Simulation summary

We ran DFT (r2SCAN) on Hf2Fe5SiB2 (P4/mbm, tetragonal) and found that its magnetization is 0.26 T and its Fermi-level spin polarization is -48 %.

When PaTcO5 (C2/c) is calculated with DFT (r2SCAN), the magnetization is 0.24 T and the Fermi-level spin polarization is 100 %.

When Fr2KAmCl6 (Fm-3m, cubic) is calculated with r²SCAN+rVV10, the magnetization is 0.20 T.

We ran r²SCAN+U on CrSn2F11 (Iba2) and found that its magnetization is 0.21 T.

We ran DFT (r2SCAN) on Ti2Mn2Fe2GaAl (P-4m2) and found that its magnetization is 0.88 T and its Fermi-level spin polarization is 1 %.

We ran DFT (r2SCAN) on HfCo2Au (P4/mmm, tetragonal) and found that its magnetization is 0.19 T and its Fermi-level spin polarization is -71 %.

When K2UBr6 (P-31m) is calculated with r²SCAN+rVV10, the magnetization is 0.067 T.

When C26H24Br2CuN4O8 (P-1) is calculated with r²SCAN+rVV10, the magnetization is 0.017 T.

We ran DFT (r2SCAN) on K2SrNpF8 (Pmmm) and found that its magnetization is 0.17 T.

We ran r²SCAN+U+rVV10 on InCrSbF6 (P1, triclinic) and found that its magnetization is 0.32 T.

When Rh2VO6 (P321, trigonal) is calculated with DFT (r2SCAN), the magnetization is 0.13 T and the Fermi-level spin polarization is -97 %.

When KPbMnBr6 (P-31c, trigonal) is calculated with r²SCAN+U+rVV10, the magnetization is 0.15 T.

We ran r²SCAN+U on Co3Mn3V2O16 (P1, triclinic) and found that its magnetization is 0.49 T.

We ran r²SCAN+rVV10 on LaScAs (P4/nmm, tetragonal) and found that its magnetization is 0.15 T and its Fermi-level spin polarization is 55 %.

When Rb3Ac2US6 (C2/m, monoclinic) is calculated with r²SCAN+rVV10, the magnetization is 0.093 T.

When vanadium dioxide (C2/m, monoclinic) is calculated with r²SCAN+U, the magnetization is 0.34 T.

We ran DFT (r2SCAN) on Ba7Au2N2 (C2/m, monoclinic) and found that its magnetization is 0.010 T and its Fermi-level spin polarization is 14 %.

When V3Mn3Si2 (R32, rhombohedral) is calculated with DFT (r2SCAN), the magnetization is 0.31 T and the Fermi-level spin polarization is 26 %.

We ran r²SCAN+U on Cu2Fe3Sb(PO4)6 (P1, triclinic) and found that its magnetization is 0.13 T.

When Fr2MoOF5 (I4mm) is calculated with r²SCAN+U, the magnetization is 0.057 T.

When Ac2MgRhO6 (P21/c, monoclinic) is calculated with DFT (r2SCAN), the magnetization is 0.091 T and the Fermi-level spin polarization is -100 %.

We ran DFT (r2SCAN) on Sc2MnSi3 (P63/mmc) and found that its magnetization is 0.087 T and its Fermi-level spin polarization is -5 %.

We ran r²SCAN+rVV10 on KBr2Cl4 (I-42d, tetragonal) and found that its magnetization is 0.051 T and its Fermi-level spin polarization is -44 %.

We ran DFT (r2SCAN) on V5MnRu6 (Cmmm) and found that its magnetization is 0.49 T and its Fermi-level spin polarization is 64 %.